DFT results

crystal, space group, case, functional, remark, result
ordered GaP0.5As0.5, "P3m1, No. 156", "As_i[0] defect, 36-atom cell", GGA-PBE, doubtful, net spin magnetization integrated over the cell 0.500 μ_B; max. atomic spin moment m_s 0.141 μ_B
rock salt ZrN, -, "(110) surface, 9.6 Å film", GGA-PBEsol, doubtful: it includes the strain energy of another functional's geometry, surface energy σ 2.8 J/m2
ordered Sn0.5Ge0.25Si0.25, "R3m, No. 160", -, GGA-PBEsol, doubtful: it includes the strain energy of another functional's geometry, heat of formation 0.1 eV atom⁻¹
LaScAlGaO6, "R3, No. 146", -, r²SCAN, -, heat of formation -3.2 eV atom⁻¹
MgAl, "R-3m, No. 166", -, GGA-PBEsol, -, incompressibility 55 GPa
ordered Sn0.5Ge0.5O2, "Pnc2, No. 30", "Ge_Sn[0] defect, 24-atom cell, from the pure elements", PBEsol+D3(BJ), doubtful: it includes the strain energy of another functional's geometry, ΔE_f 0.4 eV
TaMn2Al, "Fm-3m, No. 225", "(110) surface, 8.4 Å film", GGA-PBE, doubtful: it includes the strain energy of another functional's geometry, surface energy σ 2.4 J/m2
ordered Sn0.75Ge0.25, "P3m1, No. 156", "(11-20) surface, 4.5 Å film, hydrogen-capped", GGA-PBE, -, electron affinity 3.2 eV